Computed values

Calculations on interstitial oxygen near the interface between amorphous SiO2 and amorphous InGaZnO4 in model 2 (4.0 Å into the amorphous InGaZnO4 from interface 2, bonded to 2 In + 1 Zn at charge +2, bonded to 2 In + 1 Zn at charge -2) with HSE06 (remark: one site in one model; the defect moves or rebonds away from this site; its depth differs with its charge) yield a net spin moment, q = -1 of 1 μ_B, a length of the shortest bond formed by the O atom, with Zn, charge state -1 of 1.967 Å, an IAO partial charge on O (charge state -1) of -0.71 e and a highest Hirshfeld atomic spin density, on O, q = -1 of 0.58 μ_B. With HSE06 ΔSCF on r²SCAN+rVV10 geometries, we obtain for an N atom (in C9H17N2O3Zr; bonded to 2 C and Zr; accepting an H bond from O; one of 2 alike) of the adsorbed product of the step O-Zr(C5H5)(NMe2)2* + O3 → O-Zr(C5H5)(NMe2)(NMeCH2-OOOH)* (earlier: ZrCp(NMe2)3 binds at O-H and loses NMe2 as HNMe2) on low-cristobalite SiO2 (101) facet terminated by single silanols at 4.9/nm² (coverage 0.61 per nm²) (remark: not checked against measurements; the product may have lower forms) a ΔEB N 1s relative to ZrCp(NMe2)3 in the gas phase, N with 2 C and Zr neighbours, averaged over 3 atoms of 0.83 eV. With DD-PBE0 on HSE06 geometries, we obtain for the Tc_Al defect in AlN (charge +2, spin 1, about C3v symmetry, nucleus: Al with 4 N at 1.86 to 1.97 Å, 3.07 Å from the atom with the most spin, mean of 3 alike) (remark: the isotropic part lacks core polarization) an isotropic ²⁷Al HFCC of 12.0 MHz and a ²⁷Al anisotropic hyperfine constant b (A∥ = a + 2b) of 1.49 MHz. Calculations on the Ge_Hf defect in ZrHfO4 (Pc) (net spin 1 μB at charge +1 and 0 μB at charge 0) with r²SCAN (remark: such values missed their lab check) yield an effective phonon frequency ħΩ for charge state +1 in the +1/0 configuration coordinate diagram of 24 meV, a structural relaxation energy of the q = 0 state from the atomic positions of the q = +1 state of 1.20 eV, a dimensionless Huang–Rhys coupling constant S for the defect relaxing in charge state 0 from its charge +1 geometry of 32, an effective phonon frequency ħΩ for charge state 0 in the +1/0 configuration coordinate diagram of 32 meV and an emission linewidth at 0 K for electron capture by the +1 charge state of 0.56 eV. With LAK on r²SCAN geometries, we obtain for a Zn atom (bonded to 4 O; 3.69 Å from the defect) at interstitial H (charge +1; as a hydroxyl; nearest metals Zn at 2.4 Å, Zn at 2.4 Å, Zn at 2.6 Å, In at 2.6 Å and In at 2.9 Å) in amorphous In-Zn oxide (In:Zn = 1:3) (remark: such values missed their lab check; a learned potential made the glass) a ⁶⁷Zn C_Q of 18.4 MHz. Calculations on an isolated Au adatom on Rh(111) under 1.5% biaxial tensile strain with RPBE (remark: the same calculation in r2SCAN+rVV10 missed its lab check on metal adatoms) yield an adsorption energy referenced to the isolated gas-phase atom (negative if bound) of -2.476 eV. Calculations on the AlH(CH3)2 + SnCl4 → AlH(CH3)Cl + Sn(CH3)Cl3 ligand-exchange transition state in the gas phase (singlet path) with ωB97X-D3(BJ) yield a breaking Al–C bond length of 2.00 Å, a Mayer bond order (MBO) of the Al–C bond being broken of 0.87, a breaking Sn–Cl bond length of 2.35 Å, a Mayer bond order (MBO) of the Sn–Cl bond being broken of 0.79, a forming Al–Cl bond length of 2.45 Å and a Mayer's bond order for the nascent aluminum-chlorine bond of 0.40. Calculations on the reaction Cu(P(CH3)3)(acac)(g) + 7/2 O3(g) → Cu(s) + CH3C(O)CHCO(g) + P(CH3)3(g) + CO2(g) + 7/2 O2(g) + 3/2 H2O(g) (acac: acetylacetonate) with ωB97M-V with measured sublimation enthalpies (remark: this method missed its lab check) yield a reaction enthalpy ΔH at T = 298 K of -12.81 eV. With r²SCAN+rVV10 on r²SCAN geometries, we obtain for the recoil ejection of HfBr from the surface of (001) face of monoclinic HfO2, reconstructed while bare and then modified by replacing O with 2 Br at 0.9 per nm² (kick along the outward normal to the group HfBr as a whole with ligands that it shared with its neighbours, which has 4 Hf-O and 1 Hf-Br bonds to the surface and whose Hf lies 1.93 Å below the highest atom, 1.06 nm² cell at 0 K) (remark: not checked against measurements) a frozen-fragment dissociation energy for loss of neutral HfBr of 19.25 eV. Calculations on a C atom (in C9H9O3Ru; bonded to 3 H and C) of the adsorbed product of the step Ru(dmbd)(CO)3 → C9H9O3Ru* + H* (Ru(dmbd)(CO)3 dissociates at a C-H bond of one of the diene's methyls; dmbd = 2,3-dimethylbutadiene) on Pt(111) surface with a 1/4 ML (2×2) oxygen overlayer in fcc hollow sites (coverage 0.94 per nm²) with r²SCAN ΔSCF on r²SCAN+rVV10 geometries (remark: not checked against measurements; the program warned about the relaxation's electronic state; the product may have lower forms) yield a core-level C 1s binding-energy shift (relative to C bonded to 3 H and C in gaseous Ru(dmbd)(CO)3, after adding the adsorbate-free surface's work function) of -0.86 eV, an initial-state part of the C 1s shift (relative to C bonded to 3 H and C in gaseous Ru(dmbd)(CO)3, after adding the adsorbate-free surface's work function) of 0.97 eV and a final-state (screening) part of the C 1s shift (relative to C bonded to 3 H and C in gaseous Ru(dmbd)(CO)3, after adding the adsorbate-free surface's work function) of -1.83 eV. With LAK on r²SCAN geometries, we obtain for an O atom (bonded to 2 Ga and 2 Zn; 2.98 Å from the defect) at an O vacancy holding one H (charge +1; as H on metal; the missing O was bonded to 2 Ga and 1 Zn; nearest metals Zn at 1.9 Å, Ga at 2.0 Å, Ga at 2.4 Å, Zn at 3.2 Å and Ga at 3.3 Å) in amorphous Ga-Zn oxide (Ga:Zn = 1:2) (remark: such values missed their lab check; a learned potential made the glass; the sign means little, as η is near 1) a ¹⁷O QCC (C_Q) of -2.30 MHz. With r²SCAN+rVV10, we obtain for one titanium atom adsorbed on the bare (001) face of β-phase Mo2N (remark: this method missed its lab check on metal adatoms; the slab's magnetism may be an artefact) an adsorption energy referenced to the isolated gas-phase atom (negative if bound) of -4.228 eV.